Ti4MoN5 in C2/m, (100) surface, 12.9 Å film
functional: PBEsol
WF: 4.08 eV

WMo3S4Te4 in P3m1, neutral W-on-Mo antisite (site 2 of 3), 36-atom cell
functional: rVV10
computed gap between the highest occupied and lowest unoccupied levels: 0.000 eV